PbGe2SnTe5 [P3m1]; LDA (VWN); computed band gap E_g 0.00 eV
MnFePtNi9 [Amm2], +1.5% uniaxial strain along [100]; PBEsol; lattice parameter a 3.578 Å; lattice constant b 4.981 Å; c 14.95 Å; mass density 10.40 g/cc; average nearest-neighbor distance ⟨d_NN⟩ 2.445 Å; shortest Ni nearest-neighbour distance 2.425 Å
CeNiAs [P63/mmc]; HSE03; max. atomic spin moment m_s 0.987 Bohr magnetons
Gd2CoGa4Al4 [P4/mmm], sheared by +3.6% between the [110] and [001] axes; PBE; DOS within ~0.4 eV of E_F 0.420 states/eV per atom; spin polarization around the Fermi energy -18.51 %; max. atomic spin moment m_s 6.779 Bohr magnetons; strain-induced change in total energy 4.197 meV atom⁻¹; shear stress τ 2.051 GPa
SrAl2HfO6 [Imm2], biaxial ε_∥ = -0.8%, (001) plane; MACE-MPA-0 (machine-learned potential); strain-induced change in total energy 1.345 meV atom⁻¹; half-trace of the in-plane stress tensor (compression negative) -2.579 GPa
Sc5Al2N7 [C2/m]; PBEsol (remark: doubtful: the gap is so narrow that the bands may be inverted); m_e* 0.28 m_e
MgTiGeO5 [Amm2], biaxial ε_∥ = +4.5%, (100) plane; rigid-ion Morse (force field); strain-induced change in total energy 45.70 meV atom⁻¹; half-trace of the in-plane stress tensor (compression negative) 13.26 GPa
ordered InTe0.5S0.5 [Ima2], uniaxially strained by +2% along [100]; r2SCAN; strain-induced change in total energy 2.171 meV atom⁻¹; stress along the uniaxial loading direction (positive for tension) 1.194 GPa
CoAl3 [P4_2/mnm], lattice fixed to that of CoGa3; PBEsol; computed band gap E_g 0.00 eV
WMoS3Se [Cm]; SevenNet-0+D3(BJ) (machine-learned potential); mean atomic volume 17.8 Å3/atom
WMoO5 [Amm2], +3.6% biaxial strain in the (001) plane; PBE; DOS within ~0.2 eV of E_F 0.485 states/eV per atom
In5GaN6 [Pmm2], biaxial ε_∥ = +3%, (001) plane; PBE; strain-induced change in total energy 11.28 meV atom⁻¹; half-trace of the in-plane stress tensor (compression negative) 3.838 GPa
MgCd2ZnO4 [P3m1], biaxial ε_∥ = -2.4%, (10-10) plane; PBE; computed band gap E_g 0.19 eV
W2Ti2S3Se5 [Pm]; PBE+D3(BJ); formation energy -0.85 eV atom⁻¹
tin dioxide [P3_121]; LDA (remark: doubtful); direction-averaged hole mass m_h (harmonic mean) 2.772 m_e
ordered VS1.5Se0.5, two-dimensional (2D) nanosheet; PBE (remark: doubtful); WF 5.05 eV